Al on Si's site with added H near the interface of nitrided SiO2 on the polar faces of 4H-SiC, 5.8 Å into the 4H-SiC from interface 1, the Si face, (0001), of 4H-SiC against nitrided SiO2 by r2SCAN (remark: one site in one model; one charge is only metastable; the same calculation in HSE06 missed its lab check) → transition level above valence band of 4H-SiC (+1/0) -0.16 eV, transition level above valence band of 4H-SiC (0/-1) 3.00 eV
interstitial carbon close to the interface of Al2O3 with the (0001) face of 4H-SiC, 5.4 Å into the 4H-SiC from interface 2, the C face, (000-1), of 4H-SiC against Al2O3, bonded to 1 C + 2 Si at charge +2, bonded to 4 Si at charge -2 by r2SCAN (remark: one site in one model; the same calculation in HSE06 missed its lab check) → transition level above valence band of 4H-SiC (+1/0) 1.19 eV